Calculated properties

Calculations on gaseous GaBrI⁻ (anion of: bromoiodogallium) with ωB97M-V//ωB97X-D3(BJ) yield a spin multiplicity of the lowest electronic state of 1.

With PBE0-D3(BJ)//ωB97X-D3(BJ), we obtain for the gas-phase dissociative electron attachment e⁻ + CoCp(PH3) → Co(PH3) + Cp⁻ (remark: not checked against measurements; a ground state's spin is unsure) a 0 K thermochemical threshold energy of 2.06 eV.

With harmonic transition-state theory on rev-vdW-DF2, we obtain for the elementary step *Al(CH<sub>3</sub>)<sub>3</sub>Cl + *RuCl(CO)<sub>3</sub> → *Ru(CH<sub>3</sub>)Cl(CO)<sub>3</sub> + *Al(CH<sub>3</sub>)<sub>2</sub>Cl on the Ru(0001) surface (remark: this method missed its lab check on barriers; a bond is so stretched that an adsorbate may be little more than its pieces; close to its periodic image, so may depend on the cell's size; the barrier may be far too high, as the path may not begin at the reactant's lowest pose; the path may not begin at the reactant's pose; only an estimate, as no saddle converged) a log10 of the forward rate coefficient in s⁻¹ per surface site at 200 °C, for unit coverages of the reactants of -11.8, a log10 of the forward rate coefficient in s⁻¹ per surface site at 300 °C, for unit coverages of the reactants of -7.2 and a log10 of the forward rate coefficient in s⁻¹ per surface site at 400 °C, for unit coverages of the reactants of -3.9.

Calculations on a Hf atom (in a molecule with no bond to the surface; bonded to O and 11 C) of intact adsorbed Hf(MeCp)2Me(OMe) on a-SiO<sub>2</sub> functionalized with OH at 4.1 groups/nm² (adsorbate coverage of 0.69 per nm²) with HSE06 ΔSCF on r²SCAN+rVV10 geometries (remark: its lab check passed, but had no case like this; one small patch, and a learned potential made the glass; the surface is metastable, as it has a lower form; its calibration, in a metal, may not carry over; less sure for a transition metal in a compound) yield a Hf 4f7/2 core ionization energy (relative to the vacuum level of the surface with no adsorbate, calibrated using one experimental peak) of 21.16 eV.

Calculations on Se substituting for O (Se<sub>O</sub>) in rhombohedral IGZO in #160 (ordered configuration, O site (1 Ga, 3 Zn neighbors), charge state q = 0, n<sub>def</sub> = 1 × 10²⁰ cm⁻³) with r²SCAN + T-matrix and Boltzmann transport (remark: this method missed its lab check; the real, disordered material conducts heat much less well) yield a mean rate of pure mass-difference scattering of phonons by defects at 0.5 THz of 0.0048 ns⁻¹, a mean rate of pure mass-difference scattering of phonons by defects at 1 THz of 0.083 ns⁻¹, a mean rate of pure mass-difference scattering of phonons by defects at 1.5 THz of 0.49 ns⁻¹, a mean rate of pure mass-difference scattering of phonons by defects at 2 THz of 2.2 ns⁻¹, a mean rate of pure mass-difference scattering of phonons by defects at 3 THz of 14 ns⁻¹ and a mean rate of pure mass-difference scattering of phonons by defects at 4 THz of 25 ns⁻¹.

Calculations on TiBr4 adsorbed on amorphous Si<sub>3</sub>N<sub>4</sub> with surface densities of 4.3 NH<sub>2</sub> and 4.3 NH per nm² (lateral cell area 1.16 nm², under 10 Pa of gas) with transition-state theory on r²SCAN+rVV10 (remark: not checked against measurements; includes a surface proton's move; one patch of a glass that a learned potential made; the slab has a lower form) yield a log10 of the equilibrium fractional coverage by the intact molecule at 250 °C, ignoring reactions of 0.0.

With LAK on r²SCAN geometries, we obtain for an O atom (bonded to 2 In and 1 Ga; 3.60 Å from the defect) at an O vacancy holding one H (charge -1; as H on metal; the missing O was bonded to 2 In and 1 Ga; nearest metals Ga at 1.5 Å, In at 1.7 Å, In at 2.3 Å, Ga at 3.8 Å and In at 3.9 Å) in a-In–Ga–Zn–O with cation ratio In:Ga:Zn = 2:1:1 (remark: such values missed their lab check; a learned potential made the glass; metals trap two of the electrons, and in HSE06 such forms are almost never as stable as charge +1) a ¹⁷O NMR quadrupolar coupling parameter C_Q of 3.47 MHz.

With r²SCAN+rVV10, we obtain for an unsupported 6-cation-layer (010) slab cleaved from ferroelectric o-ZrO<sub>2</sub> (Pca21) (c as the polar axis, uptake of 4 H<sub>2</sub>O per surface in a 27 Å² cell) (remark: not checked against measurements) a tensile (+) or compressive (−) surface stress along the cell's 5.08 Å axis of -1.13 N/m, a surface stress ⊥ 5.08 Å cell edge (+ tensile, − compressive) of -0.02 N/m and a shear surface stress abs(f<sub>12</sub>) (axis 1 along the 5.08 Å lattice vector) of 0.06 N/m.

With transition-state theory on r²SCAN+rVV10, we obtain for MoCl5 adsorbed on a full inhibitor layer of bis(dimethylamino)dimethylsilane (bound by SiMe2(NMe2)2 + H* → SiC4H12N* + C2H7N; 1.8 per nm²) on amorphous Al<sub>2</sub>O<sub>3</sub> with 7.2 OH per 100 Å² of surface (A = 1.11 nm² per cell) (remark: not checked against measurements; it binds more strongly between the inhibitors; one patch of a glass that a learned potential made; the slab has a lower form; with estimated vibrations) an Arrhenius activation energy for molecular desorption (400 °C) of 0.53 eV, a log10 of the frequency factor for molecular desorption in s⁻¹ at 400 °C of 16.5, a decadic logarithm of the molecular desorption rate constant in s⁻¹ at 250 °C of 11.4 and a decadic logarithm of the molecular desorption rate constant in s⁻¹ at 400 °C of 12.6.

With rev-vdW-DF2, we obtain for atomic F adlayer on Si-terminated CoSi<sub>2</sub>(111) (in-plane cell area 1.12 nm²) (remark: the surface itself rearranges) a φ (coverage 13.5 nm⁻²) of 6.94 eV and a Bader net charge per adsorbed species (mean) at 13.5/nm² of -0.83 e.

With r²SCAN+rVV10, we obtain for the reaction Hf-O + H2O → Hf-OH + H-O of one molecule with one Hf-O bond in Hf<sub>2</sub>Si<sub>2</sub>O<sub>5</sub>N<sub>2</sub> (amorphous) (one site chosen for a low TS energy: bond length 2.02 Å, Hf under attack bound to 3 O and 2 N, departing O bound to 3 Hf at 122° and 133° from the bond) (remark: a learned potential made the glass; other bonds change too; the attacked bond doesn't fully break) a ZPE correction to the barrier measured from the separated reactants (free gas and empty glass) of 0.00 eV and a zero-point energy correction to the reaction energy (relative to the free gas and the empty glass) of 0.11 eV.

With ωB97M-V/C-PCM//B3LYP-D4, we obtain for the aqueous cleavage of the Zr-N bond of Zr(OH)3-NHZr(OH)3 (a cluster model of the oxidised surface of a nitride of Zr) by HCl (3 further explicit waters, etchant at 1 mol/L, its parts already together, a path on which the metal first binds the new group) (remark: this method missed its lab check; the change with temperature is unreliable; rough, as its top isn't a saddle; the metal has fewer neighbors than in many solids, so may react far more easily than its film; the metal may hold too few waters; ωB97M-V's barriers on metals are below measured ones; forms with a further bridge, which can be much lower, were left out) a common logarithm of the transition-state theory (TST) rate per bond per second with 1 molar pre-associated etchant at 80 °C of 0.2.

With HSE06, we obtain for P42/nmc Hf<sub>0.5</sub>Zr<sub>0.5</sub>O<sub>2</sub> containing 6.25 cation% Al, compensating O vacancies on 1.56% and further uncompensated O vacancies on 3.12% of the O sites (unstressed, disorder represented by a single Hf<sub>15</sub>Zr<sub>15</sub>Al<sub>2</sub>O<sub>61</sub> quasirandom cell) (remark: not checked against measurements) a min(a<sub>pc</sub>, b<sub>pc</sub>, c<sub>pc</sub>) of 5.040 Å, an intermediate pseudocubic lattice constant of 5.046 Å and a longest cell edge in the pseudocubic setting of 5.174 Å.

Calculations on the gas-phase dissociative electron attachment e⁻ + InMe2(nPr) → InMe2⁻ + nPr with ωB97M-V//ωB97X-D3(BJ) (remark: not checked against measurements) yield a 0 K thermochemical threshold energy of 1.32 eV.

Calculations on the gas-phase dissociative electron attachment e⁻ + ZrCl(OEt) → ZrCl + OEt⁻ with ωB97M-V//ωB97X-D3(BJ) (remark: not checked against measurements; a ground state's spin is unsure) yield a 0 K thermochemical threshold energy of 3.61 eV.

With HSE06 (relaxed in HSE06) + transition-state theory with r²SCAN prefactors, we obtain for oxygen vacancy in amorphous In–Ga–O (In:Ga = 1:5) (model 8 (180 atoms/cell)) (remark: a learned potential made the glass; not checked against measurements) a diffusion activation energy of the defect (charge state +2, 100–400 °C) of 1.49 eV and a log D<sub>0</sub> (base 10, D<sub>0</sub> in cm²/s) from the Arrhenius relation D = D<sub>0</sub> exp(-E<sub>a</sub>/kT), q = +2, 100 to 400 °C of -1.4.

Calculations on the gas-phase dissociation GaCl2(NEt2) → GaCl2 + NEt2 with B2GP-PLYP-D3(BJ)//ωB97X-D3(BJ) (remark: not checked against measurements) yield a 0 K bond dissociation energy of 3.24 eV.

Calculations on gaseous CuCp(NMe3) with PBE0-D3(BJ) yield a dipole moment of 5.78 D, an ε<sub>HOMO</sub> of -4.98 eV, a computed E<sub>gap</sub> (HOMO-LUMO) of 4.53 eV, a zero-point energy (ZPE) of 539.9 kJ mol⁻¹, an absolute entropy at 298 K (standard state) of 455 J/(mol K) and a wavenumber of the strongest IR-active mode in the harmonic approximation of 2998 cm⁻¹.

With PBE0-D3(BJ)/SMD//B3LYP-D4 with no outer waters, we obtain for the aqueous half-reaction [WO3(OH)]⁻ + 2 H2O + H⁺ + e⁻ ⇌ [WO(OH)4(H2O)]⁻ (remark: the same calculation in ωB97M-V/SMD missed its lab check; the method's mean absolute error on like measurements is 0.38 V) an E° vs SHE of -0.85 V.

Calculations on the reaction Mo((CH3)3CN)(N(CH3)2)* → Mo((CH3)3CN)* + N(CH3)2* on Mo(111) with RPBE//rev-vdW-DF2 yield an activation energy from the adsorbed reactant of 0.69 eV.

With PBEsol on r²SCAN geometries, we obtain for an extra La atom in FSG dielectric (SiOF) (7% F) (charge state +3, E<sub>F</sub> at midgap, averaged over the lowest-energy site of each cell) (remark: not checked against measurements; the glass is a bond-switching model) a solution energy relative to bulk La of 0.68 eV and a solution energy relative to a free La atom of -4.07 eV.

With harmonic transition-state theory on RPBE//rev-vdW-DF2, we obtain for the reaction CH3NH* → CH3N* + H* on W(110) a lg(k<sub>fwd</sub>/s⁻¹) at 200 °C of 10.1, a lg(k<sub>fwd</sub>/s⁻¹) at 300 °C of 10.7, a lg(k<sub>fwd</sub>/s⁻¹) at 400 °C of 11.1 and a log10 of the reverse reaction rate per site in s⁻¹ at unit coverages and 300 °C of 0.2.

Calculations on the reaction CH3N(CH)CH2CH2N(CH3)CH3* → CH3N(C)CH2CH2N(CH3)CH3* + H* on Al/Ni-terminated NiAl(110) with rev-vdW-DF2 (remark: not checked against measurements) yield a Δ<sub>r</sub>E for separately adsorbed species of -0.06 eV.

Calculations on the electron-impact fragmentation of LaCl<sub>3</sub>(NH<sub>3</sub>) gas into the anion LaCl<sub>3</sub>⁻ and the cation NH<sub>3</sub>⁺ with PBE0-D3(BJ)//ωB97X-D3(BJ) (remark: not checked against measurements) yield a 0 K thermochemical threshold energy of 9.78 eV.